Computed values

Calculations on an oxygen vacancy near the a-SiO$_2$/β-Ga$_2$O$_3$($\bar{2}$01) interface (3.7 Å into β-Ga$_2$O$_3$ from interface 1, site bonded to 3 Ga) with HSE06 (remark: one site in one model; a nearby site is lower; a lower state of another sort isn't counted; not converged with the cell's size; this method missed its lab check) yield a charge transition level (CTL) +2/0 with the β-Ga$_2$O$_3$ VBM set to zero of 2.61 eV, a transition level below conduction band of β-Ga2O3 (+2/0) of 1.58 eV, an E(+2/0) − E$_V$, with E$_V$ of amorphous SiO$_2$ of 3.45 eV and a (+2/0) charge transition level below the CBM of amorphous SiO$_2$ of 4.02 eV.
Calculations on an O vacancy with added N near the interface of amorphous Al$_2$O$_3$ on β-Ga$_2$O$_3$($\bar{2}$01) (d$_{int}$ = 0.7 Å (in a-Al$_2$O$_3$, from interface #2)) with HSE06 (remark: one site in one model; this method missed its lab check) yield a charge transition level (CTL) +1/0 with the β-Ga$_2$O$_3$ VBM set to zero of 2.06 eV and a charge transition level (CTL) 0/-1 with the β-Ga$_2$O$_3$ VBM set to zero of 2.31 eV.